three-coordinated Si defect (2 × Si, 1 × O neighbors) near the interface of Si(001) with HfSiO$_4$, 0.6 Å into the Si from interface 2, the lower (001) face of Si against HfSiO4, total charge 0, reaction: Si-Cl + H2O → Si-OH + HCl
functional: r²SCAN
remark: one path at one site in one model; more than one step, with one saddle converged; not checked against measurements
E$_a$ (forward): 1.56 eV
reverse barrier: 0.18 eV

regular O atom near the interface of Al2O3 on cation-terminated In0.5Ga0.5As(001), 1.2 Å into the amorphous Al2O3 from interface 1, the upper cation-terminated (001) face of In0.5Ga0.5As against Al2O3, total charge +1, reaction: H in a bond of the channel → H on the interface's O
functional: HISS
remark: one path at one site in one model; the bonds that change differ from those named; not checked against measurements
E$_a$ (forward): 1.46 eV
reverse barrier: 1.87 eV
energy of reaction (final minus initial state): -0.41 eV